First-principles data

compound; space group; case; functional; remark; result
monoclinic In4HfGeSi2O14; Cm, no. 8; -; DFT-PBEsol; -; average electron effective mass 0.34 m_e
orthorhombic Ti3VSi4; Pmmm, no. 47; -; MACE-MPA-0 (machine-learned potential); without LO-TO splitting; ω_max(Γ) 379 cm⁻¹
hexagonal InGaO3; P63/mmc; -; PET-OMat-S (machine-learned potential); without LO-TO splitting; ω_max(Γ) 626 cm⁻¹
B2 ThAs; -; -; PBEsol+SOC; without LO-TO splitting; ω_max(Γ) 146 cm⁻¹
GaSe; -; isolated sheet, in-plane strain: +0.8%, biaxial; GLLB-SC; -; calculated direct band gap 3.263 eV
hexagonal SiSbAsO7; P6_3, no. 173; pressure: 5 GPa; HSE06@PBE; -; calculated direct band gap 4.036 eV
rhombohedral HfNbSi2; R-3m, no. 166; -; TPSS; -; "DOS within ~0.2 eV of E_F 0.561 states/eV per atom; mean Fermi speed 4.057 10⁵ m/s"
kesterite-type Cu2NiSnSe4; -; +0.5% isotropic strain within the (110) plane; PET-OMat-S (machine-learned potential); -; atomic volume 22.7 Å3/atom